DFT results

A complex of a magnesium substitutional on aluminum and the aluminum vacancy in theta-alumina (charge -1, spin 3/2, on the Al site with 4 O at a mean 1.77 Å and the Al site with 6 O at a mean 1.93 Å, about Cs symmetry, nucleus: Al with 6 O at 1.85 to 1.95 Å, part of the defect, 3.6 Å from the atom with the most spin) was studied in PBEsol on HSE06 geometries (remark: the ground state is unsure; the isotropic part lacks core polarization), where its isotropic ²⁷Al HFCC equals -3.91 MHz and its b(²⁷Al) = (A∥ − A_iso)/2 equals -0.24 MHz.
A complex of a lithium substitutional on aluminum and a titanium substitutional on aluminum in wurtzite aluminum nitride (charge +1, spin 1, about C1 symmetry, nucleus: Al with 4 N at 1.86 to 1.89 Å, 1.89 Å from the atom with the most spin) was studied in DD-PBE0 on HSE06 geometries (remark: the ground state is unsure; the isotropic part lacks core polarization), where its isotropic ²⁷Al HFCC equals -13.4 MHz and its b(²⁷Al) = (A∥ − A_iso)/2 equals 0.50 MHz.